Computed values

At the optB88-vdW//rev-vdW-DF2 level, vtms adsorbed on Al/Cu-terminated θ-CuAl2(101) (vtms: vinyltrimethylsilane, SiC5H12) (remark: the same calculation in rev-vdW-DF2 missed its lab check on binding energies) shows an adsorption Gibbs free energy ΔG_ads(T, p) at T = 200 °C and p = 10 Pa, harmonic approximation of 0.38 eV, an adsorption Gibbs free energy ΔG_ads(T, p) at T = 300 °C and p = 10 Pa, harmonic approximation of 0.66 eV and an adsorption Gibbs free energy ΔG_ads(T, p) at T = 400 °C and p = 10 Pa, harmonic approximation of 0.94 eV.
At the RPBE//rev-vdW-DF2 level, O2 on the Al/Ru-terminated (110) surface of RuAl (remark: the same calculation in rev-vdW-DF2 missed its lab check on binding energies; some starts fell apart, so it may be short-lived) shows an adsorption Gibbs free energy ΔG_ads(T, p) at T = 200 °C and p = 10 Pa, harmonic approximation of -0.36 eV, an adsorption Gibbs free energy ΔG_ads(T, p) at T = 300 °C and p = 10 Pa, harmonic approximation of -0.11 eV and an adsorption Gibbs free energy ΔG_ads(T, p) at T = 400 °C and p = 10 Pa, harmonic approximation of 0.13 eV.
According to optB88-vdW//rev-vdW-DF2, Al(N(CH3)2)I2 adsorbed on Al/Cu-terminated η2-CuAl(001) (axes b < c < a) (remark: the same calculation in rev-vdW-DF2 missed its lab check on binding energies) has an adsorption Gibbs free energy ΔG_ads(T, p) at T = 200 °C and p = 10 Pa, harmonic approximation of -1.40 eV, an adsorption Gibbs free energy ΔG_ads(T, p) at T = 300 °C and p = 10 Pa, harmonic approximation of -1.10 eV and an adsorption Gibbs free energy ΔG_ads(T, p) at T = 400 °C and p = 10 Pa, harmonic approximation of -0.81 eV.